{"formula": "BaLaCoO4", "sg": "P212121", "xc": "r2SCAN+U", "DOS effective mass m_d* of the conduction band [m_0]": 11, "N_C (300 K) [per cm³]": 9e+20, "gap to the next-higher conduction band in the same spin channel [eV]": 0.00, "valence-band hole effective mass [m_0]": 12, "effective hole mass for density of states calculations [m_0]": 15, "valence band effective density of states N_v at 300 K [per cm³]": 1.4e+21}